First-principles data

[r²SCAN+rVV10] aluminum thiophosphate (AlPS4) [P-1]: electron DOS effective mass = 2.0 m0, effective density of states at the conduction band edge at 300 K = 7.2e+19 cm⁻³, energy distance from the lowest conduction band to the next = 0.01 eV, hole mass = 1.9 m0, m_dh* = 3.6 m0, VB effective density of states at 300 K = 1.7e+20 cm⁻³
[r²SCAN + SOC] Cs2NaCaCl5 [Cmc21]: spin-orbit-induced spin splitting in the valence band = 0.00 meV, magnitude of the conduction-band spin splitting = 0.00 meV
[r²SCAN+rVV10] Ba6Au3IBr2 [C2/m]: Ba 5p electron count per atom (filled states) = 6.0, normalized first moment of the occupied Ba 5p projected density of states about E_F = -14.59 eV, Au 5d electron count per atom (filled states) = 9.8, normalized first moment of the occupied Au 5d projected density of states about E_F = -4.91 eV, I 5p electron count per atom (filled states) = 5.7, normalized first moment of the occupied I 5p projected density of states about E_F = -5.11 eV
[r²SCAN+rVV10] selenium monosulfide (SeS) [C2]: stiffness coefficient c11 = 17.3 GPa, stiffness coefficient c12 = 1.7 GPa, stiffness coefficient c13 = 14.1 GPa, stiffness coefficient c22 = 32.2 GPa, stiffness coefficient c23 = -1.9 GPa, stiffness coefficient c33 = 20.5 GPa
[DFT-r2SCAN] Cu6AuSi2 [C2/m]: bulk modulus = 141 GPa
[DFT-r2SCAN] TaFe2Ni9 [P4/mmm]: V_zz(Ta) = 1.10 ×10²¹ V/m², η_Q(Ta) = 0.00, Ta NQCC (absolute value) = 84.5 MHz, highest-frequency Ta NQR line = 18.1 MHz, V_zz(Fe) = -0.23 ×10²¹ V/m², η_Q(Fe) = 0.00
[DFT-r2SCAN] EuRu2GeAs [I4mm]: small-sphere absorption in water over the 400–700 nm range = 16 μm²/μm³, small-sphere absorption in water over the 700–1350 nm range = 7.9 μm²/μm³
[DFT-r2SCAN] Ba2AuAl6Si4 [R-3m]: Ba 5d projected DOS at the Fermi level (states/eV per Ba atom) = 0.16, Au 5d projected DOS at the Fermi level (states/eV per Au atom) = 0.031, Al 3p projected DOS at the Fermi level (states/eV per Al atom) = 0.11, Si 3p projected DOS at the Fermi level (states/eV per Si atom) = 0.20
[DFT-r2SCAN] MoFeRhPt [I-4m2]: R at λ = 450 nm = 62 %, R at λ = 550 nm = 61 %, R at λ = 633 nm = 61 %, R at λ = 650 nm = 61 %
[r²SCAN+rVV10 shifted to the HSE06 gap] RbGeH2 [C2]: RI (589 nm, ⊥ bc plane) = 1.90, refractive index at 589 nm for light polarized along b = 1.96, refractive index for 589 nm light polarised parallel to the c-axis = 2.34
[r²SCAN+U] Co2PaO4 [Imma]: calculated E_g (direct) = 0.98 eV, calculated band-gap energy (incl. SOC) = 0.83 eV
[DFT-r2SCAN] RuGa [C2/m]: Ga NQCC (absolute value) = 26.3 MHz, highest-frequency Ga NQR line = 13.3 MHz